Relaxed structures from a DFT study of an O vacancy near the interface of Al2O3 on In-terminated InP(001)

They can include metastable forms and reference structures, such as a clean host or a free molecule. Learned potentials proposed many of the starting structures, and made any amorphous part.

A periodic cell (Al116H4In112O195P96, charge +2), relaxed in HSE06:
523
Lattice="11.8136 11.8136 0 -11.8136 11.8136 0 0.3338 0.4991 31.6408" pbc="T T T"
In -5.374 5.7 0.028
In -5.384 17.516 0.019
O 7.877 10.822 0.115
O -3.939 10.851 0.066
In -11.308 11.95 0.075
In 0.476 11.941 0.079
In -2.819 3.061 0.172
In 2.758 3.313 0.216
In -0.336 6.343 0.177
In -2.84 14.881 0.168
In 2.731 15.134 0.237
In -0.327 18.125 0.183
In 6.079 11.845 0.447
In -5.748 11.854 0.398
In -2.911 9.247 0.881
In 8.924 9.225 0.917
In -8.875 9.106 0.984
In 2.921 9.112 1.006
P 4.52 4.737 1.564
P 4.519 16.55 1.569
P -1.511 4.661 1.699
P -4.405 13.581 1.704
P 7.428 13.585 1.716
P -1.523 16.463 1.709
P 1.554 1.714 1.812
P -4.486 7.485 1.771
P 7.324 7.475 1.777
P 1.535 13.522 1.823
P 1.371 19.239 1.842
P 1.359 7.425 1.854
P -1.192 10.772 1.869
P 10.647 10.768 1.868
P -7.248 10.64 2.031
P 4.553 10.638 2.053
In 0.028 3.203 3.175
In 3.07 6.077 3.211
In -2.849 12.127 3.213
In 8.983 12.119 3.209
In 0.017 15.012 3.191
In -5.908 15.081 3.15
In 5.91 15.082 3.153
In 3.074 17.894 3.216
In -2.952 6.1 3.255
In 0.042 9.118 3.319
In -2.958 17.907 3.265
In 0.058 20.925 3.32
In -5.826 8.993 3.359
In 5.985 8.987 3.364
In -8.825 12.147 3.37
In 2.98 12.154 3.384
P -1.422 1.781 4.742
P -4.415 4.644 4.738
P 1.559 4.624 4.682
P -1.443 7.586 4.723
P -4.307 10.571 4.69
P 7.516 10.567 4.681
P -7.269 13.591 4.746
P 4.548 13.594 4.749
P 1.556 16.444 4.687
P -4.423 16.452 4.745
P -1.439 19.398 4.721
P -7.376 7.59 4.779
P 4.433 7.582 4.78
P -10.245 10.567 4.788
P 1.559 10.565 4.791
P -1.437 13.59 4.754
In 0.052 0.261 6.184
In -2.905 3.209 6.215
In 3.018 3.196 6.21
In -5.849 6.133 6.219
In 0.092 6.125 6.154
In 5.957 6.13 6.225
In -2.876 9.095 6.199
In 8.943 9.096 6.199
In -5.803 12.045 6.167
In 6.023 12.042 6.158
In 0.045 12.07 6.191
In -2.916 15.023 6.229
In 3.021 15.015 6.212
In 0.091 17.946 6.163
In -8.791 9.107 6.26
In 3.017 9.101 6.259
P 1.546 1.714 7.682
P -1.39 4.674 7.667
P 4.484 4.66 7.705
P -4.363 7.628 7.679
P 1.533 7.596 7.687
P 7.447 7.631 7.675
P -7.284 10.592 7.686
P -1.407 10.571 7.68
P 4.539 10.585 7.668
P 10.412 10.58 7.674
P -4.363 13.514 7.699
P 1.549 13.525 7.678
P 7.467 13.513 7.686
P -1.399 16.495 7.672
P 4.494 16.48 7.701
P 1.535 19.426 7.691
In 0.071 3.192 9.15
In -2.859 6.156 9.128
In 0.058 9.081 9.14
In -8.783 12.059 9.145
In 3.051 12.054 9.127
In 0.073 15.009 9.138
In 5.992 15.001 9.14
In -2.867 17.983 9.133
In 0.063 20.918 9.145
In 3.015 6.136 9.162
In -5.83 9.102 9.155
In 5.984 9.104 9.157
In -2.873 12.042 9.154
In 8.951 12.05 9.159
In -5.84 15.003 9.154
In 3.029 17.964 9.151
P -4.323 4.669 10.605
P 1.527 4.682 10.65
P -7.289 7.604 10.639
P 4.513 7.599 10.63
P -10.278 10.591 10.626
P -4.346 10.565 10.643
P 1.567 10.555 10.583
P 7.468 10.575 10.634
P -7.317 13.537 10.644
P -1.386 13.518 10.628
P 4.52 13.532 10.62
P -4.348 16.503 10.609
P 1.539 16.503 10.623
P -1.395 19.44 10.641
P -1.378 1.706 10.651
P -1.396 7.605 10.65
In 3.039 15.032 12.048
In 2.995 20.888 12.04
In -2.85 3.212 12.088
In 3.007 3.203 12.09
In -5.776 6.134 12.094
In 6.015 6.159 12.111
In -2.888 9.069 12.102
In 2.999 9.058 12.058
In 8.936 9.096 12.098
In 0.119 12.026 12.061
In -5.798 12.082 12.081
In 6.022 12.086 12.091
In -2.851 15.043 12.052
In 0.083 17.97 12.115
In 0.084 0.234 12.151
In 0.065 6.139 12.155
P -1.362 10.528 13.536
P 4.503 10.543 13.46
P -7.313 10.552 13.476
P 1.566 13.557 13.515
P 4.549 16.46 13.548
P 1.547 1.773 13.625
P -1.395 4.643 13.648
P 4.504 4.67 13.57
P -4.296 7.567 13.64
P 1.537 7.64 13.634
P 7.511 7.605 13.62
P 10.373 10.569 13.609
P -4.318 13.592 13.553
P 7.507 13.573 13.577
P -1.384 16.472 13.594
P 1.548 19.465 13.608
In -5.868 9.091 14.935
In -8.756 12.015 14.927
In 3.067 12.046 14.885
In -2.729 12.141 14.909
In 3.028 6.124 15.04
In 6.028 9.194 14.96
In -5.814 15.048 15.027
In 0.083 14.967 15.038
In 3.095 17.965 14.968
In -0.02 9.036 15.129
In 8.96 12.114 15.09
In 5.987 14.988 15.061
In -2.826 17.924 15.107
In -0.026 20.862 15.081
In 0.028 3.171 15.18
In -2.854 6.061 15.183
P -4.279 10.627 16.25
P 4.607 7.625 16.425
P 1.422 10.771 16.368
P 4.706 13.24 16.427
P 1.718 16.383 16.415
P 1.402 22.571 16.401
P 7.331 10.759 16.486
P -7.153 13.353 16.477
P 4.56 19.431 16.505
P 1.563 4.705 16.593
P -1.342 13.494 16.591
P -4.349 16.447 16.612
P 10.448 13.453 16.713
P 7.429 16.397 16.661
P -1.29 19.257 16.701
P -1.306 7.438 16.751
In 2.953 9.133 17.458
In 2.824 20.887 17.532
In 8.868 9.122 17.594
In -2.959 9.049 17.695
In 3.123 14.668 17.657
In -8.814 14.786 17.69
In -5.161 12.376 17.789
In 6.337 6.503 17.911
In -5.524 6.427 17.99
In -2.78 14.986 18.067
In 0.564 17.778 18.13
In 0.352 12.282 18.176
In 8.834 14.788 18.185
In -11.448 12.219 18.278
O 1.47 7.967 18.363
O 1.434 19.596 18.428
In 0.471 6.173 18.464
In 6.051 12.147 18.472
O 7.317 8.133 18.61
O -4.614 8.152 18.602
O 1.485 13.925 18.754
O 1.605 1.973 18.928
O -3.858 13.363 19.029
O 7.752 13.218 19.17
O -7.477 15.096 19.249
O 4.436 15.134 19.177
H -1.996 16.061 19.161
H -2.233 4.049 19.314
O 2.625 10.169 19.305
O -9.426 10.05 19.373
O -3.353 10.277 19.408
O 8.564 10.259 19.396
O 3.292 5.968 19.695
Al 1.249 9.023 19.737
O 4.287 12.506 19.749
O 3.412 17.829 19.726
O 5.579 10.255 19.788
O 0.675 4.603 19.939
Al 7.087 9.314 19.923
O -0.482 9.357 19.949
O 0.658 16.531 19.864
O -5.8 17.73 19.902
Al 1.066 20.487 19.885
Al 4.582 4.882 19.977
Al -4.857 9.264 19.979
Al 4.597 16.624 20.036
O 6.079 17.614 19.999
O -0.595 21.119 19.992
O -6.531 9.852 20.079
O -0.308 11.801 20.067
O 11.484 11.769 20.156
Al 1.096 14.823 20.209
Al 1.114 2.939 20.319
Al -1.784 10.695 20.322
Al 3.924 10.862 20.317
Al 10.015 10.693 20.362
O -0.167 6.967 20.595
Al -8.179 9.91 20.612
Al 4.351 14.043 20.762
Al -3.844 13.251 20.868
Al -7.412 14.328 20.919
O 0.205 19.034 20.857
O -0.433 2.485 21.026
Al 7.909 13.231 20.987
O -5.574 13.963 20.987
O -0.424 14.33 20.955
O 2.198 8.341 21.087
O 6.208 13.985 21.149
Al 3.006 6.818 21.155
O 2.551 14.794 21.215
Al 3.135 18.596 21.224
O 2.517 20.249 21.165
O -2.303 12.302 21.285
O 2.6 3.042 21.362
Al 0.326 5.53 21.396
O -4.655 8.185 21.402
O 7.09 8.262 21.394
O 9.476 12.291 21.368
Al 0.474 17.417 21.376
Al 6.138 6.732 21.526
Al -0.914 8.367 21.485
Al -5.612 6.678 21.582
O -2.297 9.595 21.622
O -3.293 14.911 21.599
O 4.717 15.82 21.623
O -6.904 15.93 21.55
Al -0.947 20.252 21.6
O 9.473 9.652 21.718
O 8.478 14.871 21.72
Al 11.298 12.625 21.837
Al -0.468 12.651 21.769
O 3.127 10.657 21.98
O -4.519 11.925 22.011
Al -5.085 15.504 22.037
Al -1.615 3.261 22.147
O 4.473 6.92 22.132
O 7.244 11.931 22.143
O -7.547 12.91 22.052
Al -1.565 15.125 22.086
O 1.982 5.706 22.167
O -8.727 10.609 22.172
Al 6.66 15.466 22.168
O 2.112 17.467 22.159
O 4.559 18.715 22.221
O 4.221 12.983 22.345
O -0.907 16.779 22.308
O -0.987 4.905 22.409
O 1.2 12.747 22.531
O -10.621 12.752 22.518
O -4.861 17.276 22.478
O -1.996 7.411 22.626
O 0.28 9.09 22.642
Al 2.093 9.274 22.616
Al 3.033 15.882 22.62
O 6.888 17.221 22.601
O -2.032 19.227 22.625
Al 2.812 4.171 22.743
Al -3.391 8.576 22.693
Al 8.36 8.593 22.721
Al -5.872 12.822 22.677
O 0.29 20.956 22.698
Al 5.897 12.858 22.832
Al 2.069 21.069 22.814
Al -8.979 12.235 22.886
Al -2.895 11.501 22.958
Al 8.891 11.474 23.027
Al 2.798 12.136 23
O -1.012 11.49 23.173
O 10.792 11.476 23.267
O -0.909 2.274 23.443
O -0.892 14.154 23.406
O -5.363 14.441 23.427
O 6.436 14.454 23.599
Al -1.587 17.85 23.621
Al -1.667 6.049 23.668
O 1.427 3.758 23.83
O 4.043 4.773 23.837
O 2.798 8.119 23.783
O 1.56 15.545 23.773
O -3.345 9.995 23.855
O 8.442 9.966 23.926
O 4.102 16.542 23.918
O 2.809 19.871 23.877
Al 0.939 2.033 23.958
Al 3.706 6.59 23.979
O -4.251 7.702 24.032
O 7.51 7.678 24.034
Al -0.112 10.238 23.961
Al 0.977 13.861 23.951
O -3.056 12.931 24.077
Al 3.78 18.349 24.061
Al -0.112 22.06 24.076
O 1.715 10.343 24.222
O 8.746 12.896 24.167
Al -4.523 17.773 24.172
Al -4.672 6.022 24.301
O -9.017 13.135 24.422
O -2.883 16.959 24.388
O 1.676 22.074 24.392
O -2.954 5.206 24.49
O -5.734 12.225 24.462
O 2.726 13.036 24.547
O -0.198 6.39 24.613
O 6.073 12.21 24.595
O -0.144 18.175 24.6
Al -4.568 13.547 24.702
Al 7.25 13.512 24.827
O 5.153 6.791 24.938
Al 1.126 16.907 24.9
O 5.281 18.661 24.913
Al 1.032 5.137 24.953
Al 10.206 13.414 25.115
Al -1.611 13.456 25.066
Al 8.083 8.924 25.341
Al -3.707 8.967 25.296
Al 2.317 8.989 25.257
O -5.082 16.585 25.34
O 0.194 1.365 25.398
O 2.517 5.935 25.395
O -0.892 9.579 25.391
O 0.173 13.235 25.385
Al 4.984 16.308 25.429
Al -6.851 16.535 25.385
O 6.714 16.549 25.445
O 2.56 17.742 25.433
Al 2.321 20.73 25.366
O -0.904 21.342 25.462
O 6.278 9.532 25.618
O -5.528 9.569 25.584
O -2.437 7.602 25.778
O -2.455 19.362 25.769
Al -3.367 4.111 25.921
Al -0.536 7.792 25.901
Al -3.365 15.924 25.887
Al -0.527 19.556 25.925
O -1.667 3.292 25.981
Al -5.811 11.264 25.978
Al -8.169 13.286 26.004
O -1.678 15.125 25.972
Al 5.316 8.14 26.104
Al -6.457 8.17 26.109
Al 6.013 11.217 26.076
Al 3.627 13.18 26.079
O -7.275 14.872 26.077
O -4.074 14.296 26.157
O 4.557 14.734 26.159
O 7.762 14.29 26.259
O 1.165 8.326 26.384
O 3.643 8.76 26.369
O -2.163 12.281 26.435
O 3.669 20.526 26.443
O 0.945 4.293 26.504
O 9.67 12.254 26.506
O 0.973 16.079 26.467
O 1.162 20.074 26.474
O -7.31 11.867 26.639
O 4.505 11.791 26.756
O -3.288 9.733 26.893
O 8.523 9.694 26.931
Al -1.617 10.533 26.874
Al 10.196 10.5 26.933
Al 0.694 0.956 27.001
O 4.432 5.362 27.048
Al 0.681 12.788 26.978
O 4.454 17.099 27.038
Al 2.554 5.088 27.165
O -0.776 6.536 27.21
Al -2.54 6.636 27.25
O 0.17 11.179 27.232
O -9.479 13.277 27.24
Al -0.474 15.394 27.249
Al 2.568 16.868 27.178
O -0.795 18.31 27.22
Al -0.489 3.577 27.281
O -5.296 7.442 27.275
O 6.503 7.447 27.279
O -4.952 12.084 27.342
O 2.323 13.227 27.309
Al -2.56 18.437 27.264
O 0.199 22.971 27.267
O 6.877 12.072 27.415
O -3.248 16.845 27.423
O -3.204 5.031 27.459
Al -3.459 13.095 27.537
Al 8.37 13.084 27.609
Al 2.529 8.094 27.758
Al 2.546 19.852 27.833
Al 4.764 15.428 27.927
Al -7.056 15.472 27.858
O -0.328 1.974 28.05
O -0.343 13.795 28.03
O 1.867 6.431 28.119
O 1.876 18.191 28.16
Al 5.492 6.33 28.306
Al 7.605 8.839 28.288
Al -4.192 8.855 28.257
Al 5.521 18.113 28.297
O 3.02 3.787 28.353
O -1.05 9.416 28.395
O 3.019 15.569 28.38
O -1.049 21.227 28.443
O 4.1 7.568 28.541
Al -6.47 12.177 28.484
Al 0.216 6.122 28.572
O -5.763 9.662 28.626
Al 5.339 12.143 28.556
O -6.982 13.888 28.558
O -5.716 16.439 28.642
Al 0.212 17.918 28.581
O 4.113 19.311 28.596
O -3.013 7.472 28.668
O 6.05 9.683 28.66
O 4.833 13.859 28.651
O -3.34 14.478 28.693
O 6.123 16.412 28.664
O -3.022 19.265 28.69
Al 0.347 10.369 28.764
O 8.543 14.477 28.764
O -0.199 16.218 28.832
Al 0.367 22.165 28.8
O -0.203 4.421 28.851
O 1.935 9.529 28.856
Al -8.796 13.734 28.89
Al 3.008 13.705 28.947
Al 7.853 16.048 28.933
Al -3.997 16.051 28.906
O 1.956 21.316 28.893
O -2.645 12.123 28.984
O 9.176 12.106 29.046
O -8.164 11.933 29.258
O 3.638 11.924 29.34
Al -1.2 13.025 29.408
Al 10.622 13.025 29.435
Al -6.663 8.534 29.585
Al 5.117 8.558 29.589
Al -1.836 8.404 29.669
O -3.368 9.55 29.749
Al -1.842 20.198 29.697
O -0.38 7.107 29.821
O 8.438 9.524 29.782
O -0.388 18.903 29.827
O -0.077 11.7 29.903
O -0.06 23.512 29.922
O -5.717 7.074 29.956
O 6.044 7.084 29.963
Al -8.803 10.51 29.956
Al 2.961 10.494 29.978
Al -3.811 11.215 29.954
Al 8.005 11.191 30.004
O -5.405 12.045 29.979
O 6.415 12.023 30.039
O 1.707 2.131 30.11
O 1.679 13.937 30.145
Al 0.548 3.479 30.186
Al 0.525 15.287 30.187
O -3.719 4.811 30.64
O -3.74 16.619 30.618
O -0.928 2.475 30.739
O -7.659 9.382 30.709
O 4.108 9.367 30.723
O -0.966 14.293 30.716
H -7.549 14.838 30.837
H 4.23 14.861 30.844
O 1.279 4.714 31.199
O 1.245 16.53 31.205
O -1.455 8.475 31.417
O 2.074 10.84 31.444
O -9.68 10.874 31.424
O -1.451 20.261 31.441
